Computed values

Q: What does PBEsol+SOC give for CuNNpO in P4/nmm, tetragonal?
A: The magnetic moment per atom is 0.7 μ_B/atom.

Task: estimate the SG4 result for Pb3CdSe4 in I4/mmm (at 8 GPa).
Answer: V/N 24 Å³ per atom

Q: What does rev-vdW-DF2 give for Au2Pb2ScY in P3m1, trigonal?
A: The V/N is 24 Å³ per atom.

Task: estimate the vdW-DF-cx result for Ga2TeSe in P-3m1.
Answer: V/N 28 Å³ per atom

Q: What does AM05 give for AgI6Na in P-1, triclinic (biaxial ε_∥ = +0.75%, (001) plane) (remark: doubtful: it relaxed to a cell whose proportions differ from the given one's by over 8%)?
A: The V/N is 41 Å³ per atom.

Q: What does r2SCAN give for Al5Co4Ru in Cmmm, orthorhombic (biaxial ε_∥ = -0.8%, (001) plane)?
A: The near-Fermi-level density of states (DOS, window half-width ≈ 0.2 eV) is 0.255 states/eV per atom, the energy relative to the unstrained structure is 2.069 meV atom⁻¹ and the direction-averaged in-plane stress σ_ip (positive for tension) is -3.324 GPa.

Q: What does RPA@r2SCAN give for LiO6Ti2Y in R3, rhombohedral?
A: The formation energy from the elements is -3.2 eV atom⁻¹.

Task: estimate the rVV10 result for C9H9ClO3 in P21, monoclinic (at p = 1.5 GPa).
Answer: lowest optical phonon frequency at Γ (imaginary shown as negative) 36.82 cm^-1